Task: estimate the RPBE//rev-vdW-DF2 result for the surface reaction CH2CCHCH(ads) + O(ads) → CH2CCHC(ads) + OH(ads) on Ir(111).
Answer: activation barrier from the separately adsorbed reactants 1.38 eV

Q: What does optB88-vdW//rev-vdW-DF2 give for HI* + O* → OH* + I* on Mo(111) (remark: the same calculation in rev-vdW-DF2 missed its lab check)?
A: The activation barrier from the separately adsorbed reactants is 0.23 eV.

Task: estimate the optB88-vdW//rev-vdW-DF2 result for the reaction Ru(tmm)(CO)3* + O* → Ru(CH2C(CH)CH2)(CO)3* + OH* on Ru(0001) (tmm: trimethylenemethane) (remark: the same calculation in rev-vdW-DF2 missed its lab check).
Answer: activation barrier from the separately adsorbed reactants 1.60 eV

Task: estimate the optB88-vdW//rev-vdW-DF2 result for the reaction AlF* + H* → Al* + HF* on Rh(111) (remark: the same calculation in rev-vdW-DF2 missed its lab check; only an estimate, as no saddle converged; the top lies below the separated reactants or products).
Answer: activation barrier from the separately adsorbed reactants 2.29 eV